bare wurtzite ZnO(10-10), surface Zn atom (bonded to 3 O, and to Cl of the adsorbate; level with the adsorbate-free surface's top heavy atom) beside intact adsorbed MoO2Cl2, coverage 0.75 per nm² / r2SCAN ΔSCF on r2SCAN+rVV10 geometries (remark: its lab check passed, but had no case like this; partly dissociated, with a bond stretched by over 18%; its calibration, in a metal, may not carry over; at best metastable, as a reacted form is lower) / Zn 2p3/2 core-level binding energy (CLBE, from the surface's pre-adsorption vacuum level, aligned to one measured peak): 1027.03 eV